DFT results

r2SCAN predicts that chlorine diffusion along the (11-22)[1-100] symmetric tilt grain boundary in hexagonal close-packed ruthenium (remark: this method missed its lab check) has a migration barrier of the pair of substitutional Cl and a vacancy on Ru sites (along [1-100]) of 2.94 eV, a migration barrier of the pair of substitutional Cl and a vacancy on Ru sites (along [11-2-3]) of 2.22 eV, a migration barrier of the Cl interstitial or interstitialcy (along [1-100]) of 2.08 eV and a migration barrier of the Cl interstitial or interstitialcy (along [11-2-3]) of 1.39 eV.